We ran HSE on tetragonal MoGaSb (space group I4mm) (on the lattice of MoAlSb) and found that its calculated band gap is 0.00 eV.